Task: estimate the r²SCAN result for Ca_La in LaBC [I4mm, No. 107] (on 1 of 8 sublattice sites).
Answer: density of states within about 0.4 eV of the Fermi level 0.377 states/eV per atom

Task: estimate the PBEsol result for a sheet of Zr2S3Te.
Answer: lattice constant a 3.670 Å, lattice constant b 6.395 Å, mean distance to the nearest neighbour 2.591 Å, height between the outermost atoms 3.352 Å and mean distance from Te to its 3 nearest neighbours 2.906 Å

Task: estimate the PBE0@PBE result for Ge_Ga in chalcopyrite lithium gallium telluride (on 1 of 10 sublattice sites).
Answer: theoretical gap between filled and empty levels 1.242 eV, net spin moment of the cell 0.988 μB and largest spin moment on one atom 0.102 μB

Q: What does PBEsol give for gadolinium dodecaboride(001) [Fm3̄m, No. 225] (11.2-Å-thick slab)?
A: The mean distance to the nearest neighbour is 1.763 Å, the distance between the film's outermost nuclei is 9.716 Å and the shortest distance between two atoms is 1.649 Å.

Task: estimate the PBEsol result for VFeLiO₄ [Cmcm, No. 63] (remark: doubtful).
Answer: density of states within about 0.4 eV of the Fermi level 0.388 states/eV per atom and spin polarisation near the Fermi level -99.58 %

Q: What does PBE+D3(BJ) give for GaInO₃ II(101̄0) (8.6-Å-thick slab)?
A: The electron affinity is 4.8 eV.

Task: estimate the PBE result for lithium manganese arsenate [I4̄, No. 82].
Answer: formation energy -1.6 eV/atom

Q: What does MS2 give for SnZrSe₄(110) [Imma, No. 74] (5.4-Å-thick slab)?
A: The electron affinity is 4.8 eV.